DFT results

Formula  Space group  System  Method  Result
EuFe4P4Sr  P4/mmm, no. 123  -  r2SCAN  formation energy per atom -0.8 eV/atom
CaClMnO2  C2/m, no. 12  -  r²SCAN+U  net spin moment 0.0 Bohr magnetons per atom
AuNaTe  P63/mmc, no. 194  non-spin-polarized  r²SCAN+rVV10  formation energy per atom -0.6 eV/atom
Ta3VO6  P63/mcm  -  PBE  calculated electronic band gap 0.0 eV